Compound & Symmetry & System & Functional & Calculated energy gap [eV] \\
\hline
CuAl$_3$ & P4/nmm, No. 129 & on the lattice of AgAl3 & HSE06 & 0.00 \\
Sn$_3$Ge$_2$C & I-4m2, No. 119 & -2% uniaxial strain along [001] & HSE12s & 0.00 \\